Calculated properties

When La3Se2SF3 (space group R32) is calculated with PBEsol, the effective mass of electrons is 0.35 m_e. When orthorhombic Sc₄InAlN₆ (space group #38) is calculated with DSH, the calculated smallest valence-to-conduction band gap at the same k-point is 2.143 eV. We ran HSE06 on monoclinic Ca₂Zn₃Se₃TeS (space group #8) and found that its calculated E_gap is 2.07 eV. When cubic Mo₃Co (space group #223) (at the lattice parameters of Mo₃Al) is calculated with PBEsol, the D(E) averaged from about 0.2 eV below to about 0.2 eV above EF is 1.181 states/eV per atom, the degree of spin polarisation around EF is -25.59 % and the maximum local spin moment is 1.131 μB. When rhombohedral ScSbNi₂O₆ (space group #146) ((112̄0) in-plane biaxial strain of -0.5%) is calculated with vdW-DF2 (remark: not the ground state), the total magnetic moment per atom is 0.40 Bohr magnetons per atom. When orthorhombic perovskite SrZrO₃ (space group #62) ((001) biaxial strain, ε∥ = +2%, ε⊥ = 0) is calculated with evGW0@r2SCAN, the calculated E_gap is 5.46 eV. When Pd2P (space group Fm-3m) (on the lattice of Cu2P) is calculated with r2SCAN (remark: without LO-TO splitting), the ω_max(Γ) is 360 cm⁻¹. We ran PET-OMAD-S (machine-learned potential) on trigonal Ti₂RhAl₃ (space group #156) and found that its polycrystalline shear modulus in the Voigt-Reuss-Hill approximation is 38.96 GPa, its E_Hill is 104.7 GPa, its C11 is 159.1 GPa, its C12 is 79.02 GPa, its C13 is 73.21 GPa and its C33 is 248.0 GPa. We ran PET-OMAD-S (machine-learned potential) on orthorhombic ordered Ga₀.₄Al₀.₆Sb (space group #44) and found that its polycrystalline shear modulus in the Voigt-Reuss-Hill approximation is 27.98 GPa, its E_Hill is 70.26 GPa, its νH is 0.256, its empirical Vickers hardness estimate is 4.224 GPa, its polycrystalline longitudinal elastic wave velocity vl is 4.229 km s⁻¹ and its transverse elastic wave velocity in the polycrystal is 2.423 km s⁻¹. We ran r2SCAN on rhombohedral ordered AlP₀.₅As₀.₅ (space group #166) ((0001) biaxial strain, ε∥ = +2.4%, ε⊥ = 0) and found that its D(E) averaged from about 0.2 eV below to about 0.2 eV above EF is 0.316 states/eV per atom, its elastic strain energy is 13.78 meV atom⁻¹ and its average in-plane normal stress (+ tensile, − compressive) is 5.051 GPa. We ran r2SCAN on monoclinic In₃BNP₃ (space group #8) and found that its cell volume per atom is 19.5 Å³ per atom. We ran rev-vdW-DF2 on tetragonal BaSnN₂ (space group #122) and found that its mh* (harmonic average over directions) is 1.223 m_e.